Simulation summary

[LDA] HfVAg in #129 (remark: doubtful: it includes the strain energy of another functional's geometry): E_form = -0.01 eV/atom
[HSE06] AuInSn in C2/m (remark: doubtful: it includes the strain energy of another functional's geometry): E_form = -0.10 eV/atom
[r2SCAN] Ta2P in Pnma: E_form = -0.71 eV/atom
[PET-OMat-S (machine-learned potential)] Cr4ZnGa in #129 (remark: not the ground state): E_form = 0.06 eV/atom
[r2SCAN] Ga4TeSe5 in #5: E_form = -0.42 eV/atom
[LDA] La5OsSe4 in #87 (remark: doubtful: it includes the strain energy of another functional's geometry): E_form = -1.56 eV/atom
[optB86b-vdW] C48H20I4 in #2 (remark: doubtful: it includes the strain energy of another functional's geometry): E_form = 0.05 eV/atom
[SevenNet-l3i5 (machine-learned potential)] Nb3Co2PdSi3 in #156: E_form = -0.34 eV/atom
[r2SCAN] Ga2SbAs in #8, Cm order with 54% unlike pairs: E_form = -0.30 eV/atom
[optPBE-vdW] Sr2YO3F in P4/nmm (remark: doubtful: it includes the strain energy of another functional's geometry): E_form = -3.43 eV/atom
[TPSS] SrCaAu2Sn2 in #164 (remark: doubtful: it includes the strain energy of another functional's geometry): E_form = -0.70 eV/atom
[TPSS] SiAsS3 in C2/m (remark: doubtful: it includes the strain energy of another functional's geometry): E_form = -0.37 eV/atom
[HSE06] Tl2Ga2S3Te in #6 (remark: doubtful: it includes the strain energy of another functional's geometry): E_form = -0.32 eV/atom
[TPSS] Pd3In2 in #164 (remark: doubtful: it includes the strain energy of another functional's geometry): E_form = -0.34 eV/atom
[LDA] Hf4CP in #109 (remark: doubtful: it includes the strain energy of another functional's geometry): E_form = -0.69 eV/atom
[HSE06] W5CoRu5Pt in #44: E_form = 0.08 eV/atom